[harmonic transition-state theory on r2SCAN+rVV10//rev-vdW-DF2] reaction Co(iPr-dad)2* → Co(CH3CH(CH3)NCHCNCH(CH3)CH3)(iPr-dad)* + H* on Si-terminated CoSi2(111) precovered with 6.1 Co per nm², 1.49 nm² cell, iPr-dad: 1,4-diisopropyl-1,4-diazabutadiene (remark: the same calculation in rev-vdW-DF2 missed its lab check on clean surfaces' barriers; may include the slab's own magnetism; may be too fast, as any rise to the separated fragments isn't counted): log₁₀ of the forward rate constant k_f (s⁻¹) at 200 °C = 11.7, log₁₀ of the forward rate constant k_f (s⁻¹) at 300 °C = 12.0, log₁₀ of the forward rate constant k_f (s⁻¹) at 400 °C = 12.2, base-10 logarithm of the reactive sticking coefficient at 300 °C = 0.0
[harmonic transition-state theory on optB88-vdW//rev-vdW-DF2] bond scission in SiH2CH3* to give CH3* and SiH2* on ZrSi2(021) with Si termination (axis convention c < a < b) (remark: the same calculation in rev-vdW-DF2 missed its lab check on barriers; the barrier may be too low, as DFT didn't follow the whole path; a much lower path may exist): log₁₀ of the forward rate constant k_f (s⁻¹) at 200 °C = -6.0, log₁₀ of the forward rate constant k_f (s⁻¹) at 300 °C = -2.9, log₁₀ of the forward rate constant k_f (s⁻¹) at 400 °C = -0.7, log10 of the site-normalized backward rate constant in s⁻¹ at unit coverages, 300 °C = -3.6
[harmonic transition-state theory on optB88-vdW//rev-vdW-DF2] AlI3* dissociating to AlI2* + I* on Al/Ni-terminated NiAl(110) at 1.2 iPr-amd/nm², 1.64 nm² cell, iPr-amd: N,N'-diisopropylacetamidinate (remark: the same calculation in rev-vdW-DF2 missed its lab check on clean surfaces' barriers; a bond is so stretched that an adsorbate may be little more than its pieces; an adsorbed state may be short-lived; it may split as it lands; no saddle was found on the path; may be too fast, as any rise to the separated fragments isn't counted): log₁₀ of the forward rate constant k_f (s⁻¹) at 200 °C = 13.0, log₁₀ of the forward rate constant k_f (s⁻¹) at 300 °C = 13.1, log₁₀ of the forward rate constant k_f (s⁻¹) at 400 °C = 13.1
[harmonic transition-state theory on optB88-vdW//rev-vdW-DF2] SiH2I2(ads) → SiH2I(ads) + I(ads) on Si-terminated NbSi2(10-12) at an I precoverage of 5.2 nm⁻², lateral cell area: 1.53 nm² (remark: the same calculation in rev-vdW-DF2 missed its lab check on clean surfaces' barriers; the surface itself rearranges; a lower path, on which other bonds change too, may exist): log₁₀ of the forward rate constant k_f (s⁻¹) at 200 °C = -0.4, log₁₀ of the forward rate constant k_f (s⁻¹) at 300 °C = 1.8, log₁₀ of the forward rate constant k_f (s⁻¹) at 400 °C = 3.3
[harmonic transition-state theory on r2SCAN+rVV10//rev-vdW-DF2] CH2* ⟶ CH* + H* on a 7.6 nm⁻² Si-precovered, Si-terminated IrSi(011) surface (b < a < c), lateral cell area: 1.57 nm² (remark: the same calculation in rev-vdW-DF2 missed its lab check on clean surfaces' barriers): log₁₀ of the forward rate constant k_f (s⁻¹) at 200 °C = -0.1, log₁₀ of the forward rate constant k_f (s⁻¹) at 300 °C = 2.2, log₁₀ of the forward rate constant k_f (s⁻¹) at 400 °C = 3.9, log10 of the site-normalized backward rate constant in s⁻¹ at unit coverages, 300 °C = -3.6
[harmonic transition-state theory on r2SCAN+rVV10//rev-vdW-DF2] the reaction N2H4* + F* → NH2NH* + HF* on Ru(0001) precovered with 11.8 F per nm², 1.02 nm² cell (remark: the same calculation in rev-vdW-DF2 missed its lab check on clean surfaces' barriers): log10 of the forward reaction rate per site in s⁻¹ at unit coverages and 200 °C = 3.7, log10 of the forward reaction rate per site in s⁻¹ at unit coverages and 300 °C = 5.3, log10 of the forward reaction rate per site in s⁻¹ at unit coverages and 400 °C = 6.5
[harmonic transition-state theory on rev-vdW-DF2] dissociation of adsorbed SiH3CH3 into adsorbed SiH2CH3 and adsorbed H on the Si-terminated (011) surface of PtSi (b < a < c setting) precovered with 17.7 Pt per nm², lateral cell area: 1.58 nm² (remark: this method missed its lab check on clean surfaces' barriers; an adsorbed state may be short-lived; it may split as it lands; no saddle was found on the path): log₁₀ of the forward rate constant k_f (s⁻¹) at 200 °C = 13.0, log₁₀ of the forward rate constant k_f (s⁻¹) at 300 °C = 13.1, log₁₀ of the forward rate constant k_f (s⁻¹) at 400 °C = 13.1
[harmonic transition-state theory on r2SCAN+rVV10//rev-vdW-DF2] the reaction H2* → 2 H* on Si-terminated NiSi2(111) precovered with 13.0 Si per nm², 1.15 nm² cell (remark: the same calculation in rev-vdW-DF2 missed its lab check on clean surfaces' barriers; the surface itself rearranges): log₁₀ of the forward rate constant k_f (s⁻¹) at 200 °C = 4.3, log₁₀ of the forward rate constant k_f (s⁻¹) at 300 °C = 5.2, log₁₀ of the forward rate constant k_f (s⁻¹) at 400 °C = 5.9, log10 of the site-normalized backward rate constant in s⁻¹ at unit coverages, 300 °C = 2.4, base-10 logarithm of the reactive sticking coefficient at 300 °C = -6.6
[harmonic transition-state theory on r2SCAN+rVV10//rev-vdW-DF2] TiSi2(131) surface step SiF2N(CH3)2(ad) → SiFN(CH3)2(ad) + F(ad) (Strukturbericht C54, Si/Ti-terminated, cell edges a < b < c) (remark: the same calculation in rev-vdW-DF2 missed its lab check on barriers): log₁₀ of the forward rate constant k_f (s⁻¹) at 200 °C = 11.7, log₁₀ of the forward rate constant k_f (s⁻¹) at 300 °C = 11.9, log₁₀ of the forward rate constant k_f (s⁻¹) at 400 °C = 12.0, log10 of the site-normalized backward rate constant in s⁻¹ at unit coverages, 300 °C = 8.0
[harmonic transition-state theory on r2SCAN+rVV10//rev-vdW-DF2] reaction Zr(CH3O)(MeCp)2(CH3)* → Zr(CH3O)(MeCp)2(CH2)* + H* on Al-terminated D023-ZrAl3(110) (remark: the same calculation in rev-vdW-DF2 missed its lab check on barriers): log₁₀ of the forward rate constant k_f (s⁻¹) at 200 °C = 6.5, log₁₀ of the forward rate constant k_f (s⁻¹) at 300 °C = 7.6, log₁₀ of the forward rate constant k_f (s⁻¹) at 400 °C = 8.3, log10 of the site-normalized backward rate constant in s⁻¹ at unit coverages, 300 °C = 0.5, base-10 logarithm of the reactive sticking coefficient at 300 °C = -0.7
[harmonic transition-state theory on optB88-vdW//rev-vdW-DF2] conversion of Rh(acac)3 adsorbed on Rh(100) to surface-bound Rh(CH3C(O)CHC(CH2)O)(acac)2 plus one hydrogen adatom, acac: acetylacetonate (remark: the same calculation in rev-vdW-DF2 missed its lab check on barriers): log₁₀ of the forward rate constant k_f (s⁻¹) at 200 °C = 9.2, log₁₀ of the forward rate constant k_f (s⁻¹) at 300 °C = 9.8, log₁₀ of the forward rate constant k_f (s⁻¹) at 400 °C = 10.3, log10 of the site-normalized backward rate constant in s⁻¹ at unit coverages, 300 °C = -6.2, base-10 logarithm of the reactive sticking coefficient at 300 °C = 0.0
[harmonic transition-state theory on rev-vdW-DF2] HfSi(210) surface reaction CH3CH2CH* → CH3CH2C* + H* (Si-terminated slab, cell edges b < c < a) (remark: this method missed its lab check on barriers): log₁₀ of the forward rate constant k_f (s⁻¹) at 200 °C = 3.3, log₁₀ of the forward rate constant k_f (s⁻¹) at 300 °C = 5.0, log₁₀ of the forward rate constant k_f (s⁻¹) at 400 °C = 6.3, log10 of the site-normalized backward rate constant in s⁻¹ at unit coverages, 300 °C = 7.3
[harmonic transition-state theory on RPBE//rev-vdW-DF2] *Al(CH3)3Cl → *Al(CH3)3 + *Cl on theta-CuAl2(001) (Al-terminated): log₁₀ of the forward rate constant k_f (s⁻¹) at 200 °C = 4.2
[harmonic transition-state theory on rev-vdW-DF2] the reaction Al(CH3CH(CH2)CH3)2(Cp)* → Al(CH3CH(CH2)CH3)(Cp)* + CH3CH(CH2)CH3* on Al-terminated RuAl(100) (remark: this method missed its lab check on barriers; an adsorbate's ring lies on the surface, and has nearly left its metal): log₁₀ of the forward rate constant k_f (s⁻¹) at 200 °C = 5.0, log₁₀ of the forward rate constant k_f (s⁻¹) at 300 °C = 6.4, log₁₀ of the forward rate constant k_f (s⁻¹) at 400 °C = 7.3
[harmonic transition-state theory on rev-vdW-DF2] reaction Ti(N(CH3)2)2Cl2* → Ti(CH3NCH2)(N(CH3)2)Cl2* + H* on Al-terminated γ-TiAl(110) precovered with 6.6 H per nm², lateral cell area: 1.37 nm² (remark: this method missed its lab check on clean surfaces' barriers; the layer rearranges into a lower form than its reference; the layer has a lower arrangement that the search missed; counts from the reactant's rearranged layer; the top may be too high, as its layer is in a higher form than the reactant's; may be too fast, as any rise to the separated fragments isn't counted): log₁₀ of the forward rate constant k_f (s⁻¹) at 200 °C = -3.0, log₁₀ of the forward rate constant k_f (s⁻¹) at 300 °C = 0.0, log₁₀ of the forward rate constant k_f (s⁻¹) at 400 °C = 2.1
[harmonic transition-state theory on optB88-vdW//rev-vdW-DF2] decomposition step of surface-bound cyclic CCHCHCHCHCH to cyclic CCCHCHCHCH plus adsorbed H on Ir(100) (remark: the same calculation in rev-vdW-DF2 missed its lab check on barriers): log₁₀ of the forward rate constant k_f (s⁻¹) at 200 °C = 10.4, log₁₀ of the forward rate constant k_f (s⁻¹) at 300 °C = 10.9, log₁₀ of the forward rate constant k_f (s⁻¹) at 400 °C = 11.3, log10 of the site-normalized backward rate constant in s⁻¹ at unit coverages, 300 °C = 6.9
[harmonic transition-state theory on r2SCAN+rVV10//rev-vdW-DF2] surface reaction MoF5* + SiCl3* ⟶ MoF4* + SiCl3F* on the Si-terminated Mo5Si3(110) slab (remark: the same calculation in rev-vdW-DF2 missed its lab check on barriers; a much lower path may exist; further bonds break past the saddle): log10 of the forward reaction rate per site in s⁻¹ at unit coverages and 200 °C = -4.1, log10 of the forward reaction rate per site in s⁻¹ at unit coverages and 300 °C = -1.1, log10 of the forward reaction rate per site in s⁻¹ at unit coverages and 400 °C = 1.0, log10 of the site-normalized backward rate constant in s⁻¹ at unit coverages, 300 °C = 2.4
[harmonic transition-state theory on RPBE//rev-vdW-DF2] the reaction AlCl2* → AlCl* + Cl* on Al-terminated Ni2Al3(10-11): log₁₀ of the forward rate constant k_f (s⁻¹) at 200 °C = 10.3, log₁₀ of the forward rate constant k_f (s⁻¹) at 300 °C = 10.7, log₁₀ of the forward rate constant k_f (s⁻¹) at 400 °C = 10.9, log10 of the site-normalized backward rate constant in s⁻¹ at unit coverages, 300 °C = 5.1
[harmonic transition-state theory on r2SCAN+rVV10//rev-vdW-DF2] reaction MoH2Cp2* → MoHCp2* + H* on Mo(110) precovered with 6.8 O per nm², lateral cell area: 1.75 nm² (remark: the same calculation in rev-vdW-DF2 missed its lab check on clean surfaces' barriers; an adsorbate's ring lies on the surface, and has nearly left its metal; may be too fast, as any rise to the separated fragments isn't counted): log₁₀ of the forward rate constant k_f (s⁻¹) at 200 °C = 12.1, log₁₀ of the forward rate constant k_f (s⁻¹) at 300 °C = 12.3, log₁₀ of the forward rate constant k_f (s⁻¹) at 400 °C = 12.4
[harmonic transition-state theory on rev-vdW-DF2] the reaction Cu(acac)* → Cu(CH3C(O)CHC(CH2)O)* + H* on Al/Cu-terminated η2-CuAl(001) (axes b < c < a), acac: acetylacetonate (remark: this method missed its lab check on barriers): log₁₀ of the forward rate constant k_f (s⁻¹) at 200 °C = 3.6, log₁₀ of the forward rate constant k_f (s⁻¹) at 300 °C = 5.3, log₁₀ of the forward rate constant k_f (s⁻¹) at 400 °C = 6.5, log10 of the site-normalized backward rate constant in s⁻¹ at unit coverages, 300 °C = 2.1
[harmonic transition-state theory on optB88-vdW//rev-vdW-DF2] reaction Hf(CpH)(NH2)Cl* → Hf(NH2)Cl* + CpH* on Hf/N-terminated HfN(100) (remark: the same calculation in rev-vdW-DF2 missed its lab check on barriers; the barrier may be too low, as DFT didn't follow the whole path): log₁₀ of the forward rate constant k_f (s⁻¹) at 200 °C = -2.2, log₁₀ of the forward rate constant k_f (s⁻¹) at 300 °C = 0.6, log₁₀ of the forward rate constant k_f (s⁻¹) at 400 °C = 2.6, log10 of the site-normalized backward rate constant in s⁻¹ at unit coverages, 300 °C = 3.6
[harmonic transition-state theory on r2SCAN+rVV10//rev-vdW-DF2] conversion of Ta(CH3O)5(NH3)* to Ta(CH3OH)(CH3O)4(NH2)* on N-terminated ε-TaN(10-11) (remark: the same calculation in rev-vdW-DF2 missed its lab check on barriers; the barrier may be too low, as DFT didn't follow the whole path; a much lower path may exist): log₁₀ of the forward rate constant k_f (s⁻¹) at 200 °C = -5.6, log₁₀ of the forward rate constant k_f (s⁻¹) at 300 °C = -2.4, log₁₀ of the forward rate constant k_f (s⁻¹) at 400 °C = -0.1, 300 °C reverse rate constant, log10(k/s⁻¹) = 2.8
[harmonic transition-state theory on RPBE//rev-vdW-DF2] reaction Ni(cyclo[C(CHCH3)CHCHCHCH])* → Ni* + cyclo[C(CHCH3)CHCHCHCH]* on Ni-terminated δ-Ni2Si(100) (axes b < a < c) precovered with 15.3 Si per nm², lateral cell area: 1.05 nm² (remark: the saddle has no imaginary mode on a rigid slab; DFT didn't follow the whole path; the saddle is mainly another motion than the bond's breaking): log₁₀ of the forward rate constant k_f (s⁻¹) at 200 °C = 2.9, log₁₀ of the forward rate constant k_f (s⁻¹) at 300 °C = 4.6, log₁₀ of the forward rate constant k_f (s⁻¹) at 400 °C = 5.8, log10 of the site-normalized backward rate constant in s⁻¹ at unit coverages, 300 °C = 4.2
[harmonic transition-state theory on optB88-vdW//rev-vdW-DF2] formation of cyclo[C(CH3)CH(SiI)CHCHCH]* and I* from cyclo[C(CH3)CH(SiI2)CHCHCH]* on the Sc/Si-terminated ScSi(010) slab (bulk axes c < a < b) (remark: the same calculation in rev-vdW-DF2 missed its lab check on barriers): log₁₀ of the forward rate constant k_f (s⁻¹) at 200 °C = 11.7, log₁₀ of the forward rate constant k_f (s⁻¹) at 300 °C = 11.9, log₁₀ of the forward rate constant k_f (s⁻¹) at 400 °C = 12.1